* beta-AgAlO₂: PBE net magnetization 0.00 μB/atom
* Rb2VRh3As4 (P42/mcm): r²SCAN+rVV10 net magnetization 0.00 μB/atom
* LiCrGe₂O₆ (C2/c): r²SCAN+U (remark: the magnetic order is undecided) net magnetization 0.30 μB/atom
* BiZnO₂I (Amm2): r²SCAN+rVV10 net magnetization 0.00 μB/atom
* Rh₂Pt (C2/m): PBEsol net magnetization 0.00 μB/atom
* NiBrCl₂ (P2/m): r²SCAN+rVV10 (remark: the magnetic order is undecided) net magnetization 0.50 μB/atom
* PtF4 (Fdd2): r²SCAN+rVV10 net magnetization 0.00 μB/atom
* GaGeBr₅ (P-1): r²SCAN+D4 net magnetization 0.00 μB/atom
* Lu₄Cu₃ZnO₁₂ (Pm): r2SCAN (remark: the magnetic order is undecided) net magnetization 0.05 μB/atom
* Tl₂Au₄Se₃ (Pmmn): PBE net magnetization 0.00 μB/atom
* CaY₂Se₄ (Fd-3m): PBE net magnetization 0.00 μB/atom
* BiZnO₂Cl (P4mm): HSE06+D3 net magnetization 0.00 μB/atom
* BiAs₂Te₃I₃ (C2/m): r²SCAN+rVV10 net magnetization 0.00 μB/atom
* K2Fe2O3Se (C2): r2SCAN net magnetization 0.00 μB/atom
* Eu₂CuBe₃Ge₄ (P-4m2): r2SCAN net magnetization 0.00 μB/atom
* RaO2 (I4/mmm): r2SCAN net magnetization 0.00 μB/atom